Simulation summary

amorphous HfO$_2$ with 6.7 OH per 100 Å² of surface, tetrakis(dimethylamido)hafnium adsorbed on a full inhibitor layer of butyltrihydroxysilane (bound by Si(nBu)(OH)3 + OH* → SiC4H11O3* + H2O; 4.2 per nm²), simulation cell cross-section 1.19 nm² by r²SCAN+rVV10 (remark: one patch of a glass that a learned potential made; the reference layer relaxed to a lower form) → shortest hafnium–hydrogen distance, from the molecule to an inhibitor 3.25 Å, precursor Hf height above the top non-hydrogen atom of the undisturbed layer 2.0 Å, Q$_{Bader}$(adsorbate) 0.03 e